Simulation summary

At the r2SCAN+rVV10 with HSE06 band edges level, TiAl(101) on LiCl(001) (rock salt structure) shows an electron barrier of 3.33 eV.
At the r2SCAN with HSE06 band edges level, V2B3 on c-BN(001) (remark: this method failed its lab check) shows an electron barrier of 2.76 eV and a hole barrier of 3.02 eV.
According to r2SCAN+rVV10 with HSE06 band edges, the orthorhombic Pd$_3$Te$_2$(010)/monoclinic Y$_2$MoO$_6$(100) interface (remark: this method failed a lab check: a barrier's change between two metals on one substrate) has an electron barrier of 0.88 eV and a hole barrier of 2.45 eV.
According to r2SCAN with HSE06 band edges, PdIn on InAs(001) (remark: this method failed a lab check: a barrier's change between two contacts on one III–V crystal; this method failed a lab check: a barrier's change between two nitrides or other such compounds on Si or Ge) has an electron barrier of -0.30 eV and a hole barrier of 0.55 eV.
At the r2SCAN with HSE06 band edges level, a ScNi$_2$ contact to germanium(110) (remark: this method failed its lab check) shows an electron barrier of 0.57 eV and a hole barrier of 0.08 eV.
At the r2SCAN+rVV10 with HSE06 band edges level, the cubic ScPt$_3$(100)/tetragonal barium peroxide (001) interface (remark: this method failed a lab check: a barrier's change between two metals on one substrate) shows an electron barrier of -0.11 eV and a hole barrier of 3.96 eV.
According to r2SCAN+rVV10 with HSE06 band edges, the hexagonal samarium(0001)/trigonal strontium metaantimonate (11-20) interface (remark: this method failed a lab check: a barrier's change between two metals on one substrate; 4f levels left out) has an electron barrier of 0.50 eV and a hole barrier of 4.36 eV.
According to r2SCAN with HSE06 band edges, IrSn on InGaP2(110) (remark: this method failed its lab check) has an electron barrier of 0.89 eV and a hole barrier of 0.84 eV.
According to r2SCAN with hybrid band edges, amorphous Al0.5Sc0.5O0.91N0.39 on 4H-SiC (remark: a learned potential made the glass; this method failed a lab check: barrier for electrons) has an electron barrier of 0.725 eV.
At the r2SCAN with HSE06 band edges level, an indium contact to aluminum antimonide (110) (remark: this method failed a lab check: a barrier's change between two contacts on one III–V crystal; this method failed a lab check: a barrier's change between two nitrides or other such compounds on Si or Ge) shows an electron barrier of 1.16 eV and a hole barrier of 0.41 eV.
At the r2SCAN+rVV10 with HSE06 band edges level, the hexagonal tantalum disilicide (0001)/hexagonal molybdenum ditelluride (0001) interface (remark: this method failed a lab check: a barrier's change between two metals on one substrate) shows an electron barrier of 0.28 eV and a hole barrier of 0.93 eV.
At the r2SCAN+rVV10 with HSE06 band edges level, the rhombohedral nickel(II) sulfide (11-20)/tetragonal Ba$_2$ZnN$_2$(001) interface (remark: this method failed a lab check: a barrier's change between two metals on one substrate) shows an electron barrier of 0.97 eV and a hole barrier of 0.22 eV.